Formula & Space group & Case & Method & Calculated smallest direct gap [eV] \\
\hline
SiF$_{4}$ & I4/mmm, #139 & under an applied pressure of 2 GPa & HSE06@PBE & 9.296 \\